First-principles data

Calculations on Cd12Se9TeS2 [Cm, monoclinic] with DFT (LDA) (remark: doubtful: it includes the strain energy of another functional's geometry) yield a mixing enthalpy with respect to Cm Cd4Se3Te and Cm Cd4Se3S of -2.874 meV/atom.